{"formula": "hexagonal AlV2C", "sg": "P63/mmc, hexagonal", "case": "Ag diffusion via vacancies, on the Al sublattice, in a pair with one Al vacancy", "xc": "DFT-r2SCAN", "magnetic moment of the silver atom in the minimum-energy configuration [Bohr magnetons]": 0, "defect relaxation volume in the ground state [Å^3]": 3.0, "minimum Ag-V distance in the ground state [Å]": 2.76, "minimum Ag-Al distance in the ground state [Å]": 2.83}